DFT results

| Crystal | Symmetry | System | Functional | Remark | Result |
|---|---|---|---|---|---|
| HfNAt | - | P on the N site in a sheet, site fraction 1/8 | r2SCAN+D3(BJ) | - | substitution energy 3.3 eV |
| Cd2HgS2Se | Imm2 | - | hybrid DFT (HSE06) | - | theoretical minimum direct energy gap 1.150 eV |
| Sc$_5$Rh$_4$Sn(110) surface | P4/mmm, #123 | 4.4 Å thick | DFT (r2SCAN) | doubtful | electronic DOS in a window of about ±0.2 eV centered on the Fermi energy 0.628 states/eV per atom |
| MoCr$_2$ | P6$_3$/mmc, #194 | - | r2SCAN+rVV10 | - | electronic DOS in a window of about ±0.4 eV centered on the Fermi energy 1.240 states/eV per atom |